crystal & case & theory & remark & binding energy of occupied level 10, counted from the highest, with levels of like energy grouped [eV] & binding energy of occupied level 11, counted from the highest, with levels of like energy grouped [eV] & binding energy of occupied level 12, counted from the highest, with levels of like energy grouped [eV] \\
\hline
gaseous SiH3(NMe2) & name: (dimethylamino)silane & G0W0@ωB97X-D3(BJ)//ωB97X-D3(BJ) & not checked against measurements & 20.9 & 23.2 & 27.9 \\